{"formula": "alpha-aluminum(III) oxide", "case": "Ge–Hf defect pair (Ge_{Al}–Hf_{Al}), charge +1, spin 1/2, about C3 symmetry, nucleus: Al with 6 O at 1.83 to 2.05 Å, 2.92 Å from the atom with the most spin, mean of 3 alike", "xc": "HSE", "remark": "this charge is never the stable one; the isotropic part lacks core polarization", "aluminum-27 A-tensor principal value closest to zero [MHz]": -3.22, "principal ²⁷Al hyperfine coupling of second-largest magnitude [MHz]": -4.47, "largest-magnitude principal value of the ²⁷Al hyperfine tensor [MHz]": -4.88}
{"formula": "wurtzite aluminium nitride", "sg": "No. 186", "case": "Si–vacancy defect pair (Si_{Al}–V_{N}), charge -1, spin 1/2, about Cs symmetry, nucleus: Al with 4 N at 1.86 to 1.90 Å, 5.24 Å from the atom with the most spin, mean of 2 alike", "xc": "HSE", "remark": "the isotropic part lacks core polarization", "aluminum-27 A-tensor principal value closest to zero [MHz]": 26.5, "principal ²⁷Al hyperfine coupling of second-largest magnitude [MHz]": 26.7, "largest-magnitude principal value of the ²⁷Al hyperfine tensor [MHz]": 31.8}